First-principles data

At the BLYP level, ZnCdIn4O8 [F-43m] (remark: doubtful: it includes the strain energy of another functional's geometry) shows an energy of mixing from CdIn2O4 and ZnIn2O4 in the Fd-3m structure of 9.575 meV/atom.